Computed values

the reaction Ni(dmap)2* → Ni(dmap)* + dmap* on Ni/Si-terminated NiSi(111) precovered with 2.6 N(CH3)2 per nm² (1.54 nm² cell, dmap: 1-dimethylamino-2-propoxide) was studied in harmonic transition-state theory on rev-vdW-DF2 (remark: this method missed its lab check on clean surfaces' barriers; the layer rearranges into a higher form than its reference, and a lower one may exist; any barrier to entering the layer is left out; may be too fast, as any rise to the separated fragments isn't counted), where its log10(sr) at 300 °C, with sr the reactive sticking coefficient without blocking by the layer equals 0.0.